DFT results

## PtF4 [Fdd2]
r2SCAN results
refractive index for light polarized along the a axis: 1.984
refractive index for light polarized along the b axis: 1.984
refractive index for polarisation parallel to the c-axis: 1.723

## InGaTe3 [Cc]
r2SCAN and r2SCAN+rVV10 results
refractive index for light polarized along the b axis: 3.024
refractive index n for polarisation along θ = 73° from z, φ = 180° from x: 3.077
refractive index n for polarisation along θ = 17° from z, φ = 0° from x: 3.196

## sodium yttrium diphosphate [P2_1]
r2SCAN results
refractive index n for polarisation along θ = 28° from z, φ = 0° from x: 1.578
refractive index for light polarized along the b axis: 1.581
refractive index n for polarisation along θ = 62° from z, φ = 180° from x: 1.598

## LaAl3(BO3)4 [R32]
r2SCAN results
ordinary index of refraction no (E ⊥ c): 1.802
refractive index for polarisation parallel to the c-axis: 1.725